Computed values

According to ωB97M-V/SMD//B3LYP-D4 with no outer waters, aqueous [Hf(C7H4O3)(H2O)6]²⁺ (square antiprismatic, singlet, ligand bound by 1 carboxyl O and 1 phenolic O; ligand, in any protonation state: salicylate) has a Hf–O (ligand phenolic) Wiberg bond order of 0.75, a Wiberg bond index between Hf and the carboxyl O of the ligand of 0.60, a lowest Hf–OH2 Wiberg bond index of 0.31 and a maximum Hf–OH₂ Wiberg bond index of 0.40.